- CrFe3Ir4 [I4/mmm], (100) surface plane, 9.3 Å film: DFT (r2SCAN) (remark: doubtful) WF 5.0 eV
- 2H-MoS2 [P63/mmc]: HSE06+D3(BJ) calculated max. energy gap near E_F 1.449 eV, calculated gap between the highest occupied and lowest unoccupied levels 1.449 eV